Calculated properties

r²SCAN run on (010)-oriented NdP3O9 surface [C2221, no. 20], terminated by 2 O over 2 P, from the bulk band edges (remark: 4f levels left out) finished: CBM depth below vacuum = 4.15 eV
HSE run on (101)-oriented Cs3SmP2S8 surface [P21/c, no. 14], terminated by Cs (out of CsS) over a half layer of S, S, S (out of CsS), S (out of CsS), 2 P (out of CsP2S), CsS (out of CsP2S), Cs (out of CsS), Sm, 2 S, Cs (out of CsS), 2 S, a half layer of S, S, S (out of CsS) and 2 S, from the bulk band edges (remark: 4f levels left out) finished: CBM depth below vacuum = 1.88 eV